Task: estimate the LDA result for the (001) CdSb surface (Pbca) (12.7 Å film).
Answer: mean distance to the nearest neighbour 2.753 Å, distance between the film's outermost nuclei 10.62 Å and shortest distance between two atoms 2.723 Å

Task: estimate the MACE-MPA-0 (machine-learned potential) result for the (010) CGe3PbSi3 surface (Cm) (7.7 Å film).
Answer: surface energy 0.6 J/m2

Task: estimate the rSCAN result for a nanosheet of MoTe4W.
Answer: work function 4.6 eV

Q: What does PET-OMAD-S (machine-learned potential) give for HfTi3Si3Ge (Pm)?
A: The shear modulus (Hill average) is 87.32 GPa, the Young's modulus (Hill average) is 217.1 GPa, the Poisson's ratio (Hill average) is 0.243, the longitudinal speed of sound in a polycrystal is 6.306 km/s, the transverse speed of sound in a polycrystal is 3.673 km/s and the elastic Debye temperature is 488.0 K.

Task: estimate the PBE result for the (0001) D019 Cd3Mg surface (12.6 Å film) (remark: doubtful).
Answer: density of states within about 0.2 eV of the Fermi level 0.267 states/eV per atom

Q: What does PBE give for I substituting for Te in rock-salt SrTe (Fm-3m) (1 in 16) (remark: doubtful)?
A: The net spin moment of the cell is 0.134 μB and the largest spin moment on one atom is 0.004 μB.

Q: What does r2SCAN give for a sheet of ZrTiSe2Te2 (remark: doubtful)?
A: The ionization energy is 5.1 eV.

Task: estimate the rSCAN result for a neutral Ti-on-Hf antisite in CHf2N3Ti2 (R-3m) (32-atom cell).
Answer: density of states within about 0.4 eV of the Fermi level 0.304 states/eV per atom